Calculated properties

Compound; System; Functional; Remark; Mean cation–anion bond length in cation layer 7 (numbered from the positively polarized face) [Å]; Mean cation–anion bond length in cation layer 8 (numbered from the positively polarized face) [Å]
slab model of the orthorhombic Pca21 ZrO2 (101) surface (free-standing, 8 cation layers); polar axis [001], NH occupying surface O sites at a coverage of 3 per 37 Å² on each face; r²SCAN+rVV10; "not checked against measurements; it may have no barrier to the lower form; only metastable"; 2.151; 2.102